At the LAK level, Ba3Mg3AsN2H3 (space group R3) shows a calculated bandgap of 1.74 eV. According to HSEsol, Ni2Al3 (space group P63/mmc) has a calculated bandgap of 0.00 eV. At the SevenNet-l3i5+D3(BJ) (machine-learned potential) level, In4GaP2Sb3 (space group R3m) (-2% biaxial strain in the (0001) plane) (remark: without LO-TO splitting) shows a highest Γ-point phonon frequency of 362 1/cm. At the r2SCAN level, ordered InAs0.25Sb0.75 (space group Pmm2) (+2% biaxial strain in the (001) plane) shows a largest Sb–ligand distance in the first coordination shell of 2.876 Å and an out-of-plane strain ε_⊥ for the (001) orientation of -2.283 %. According to PBEsol, LaYTa2O8 (space group C2) has an E_f of -3.30 eV/atom. At the HSE12s level, Pd2RhIn3 (space group P-3m1) (remark: without LO-TO splitting) shows a highest Γ-point phonon frequency of 162 1/cm. At the r2SCAN level, ordered Cd0.6Hg0.4S0.8Se0.2 (space group R3m) shows a min. optical phonon freq. at Γ (imag. as negative) of 19.82 1/cm. According to HSE06, MoPt3Al2 (space group P4/mmm) (on the lattice of MoRu3Al2) has a magnetization M of 0.13 Bohr magnetons per atom. At the PBEsol level, ordered Mg0.5Cd0.5O (space group R3m) shows a G_VRH of 28.39 GPa, a Young's modulus (Voigt–Reuss–Hill average) of 78.29 GPa, a relative energy vs. the R-3m polymorph of 82.16 meV/atom, a Poisson's ratio (Voigt–Reuss–Hill average) of 0.379 and a polycrystalline P-wave velocity of 5.376 km s⁻¹. At the SevenNet-l3i5 (machine-learned potential) level, InAl3N3P (space group P3m1) shows a cell volume per atom of 13.8 Å³ per atom. According to optB88-vdW, ordered GaAl0.5In0.5NAs (space group Pm) has a density of states N(E) averaged over approximately E_F ± 0.4 eV of 0.032 states/eV per atom. According to HSE06, Cu8Ga (space group I4/mmm) has a density of states N(E) averaged over approximately E_F ± 0.2 eV of 0.232 states/eV per atom.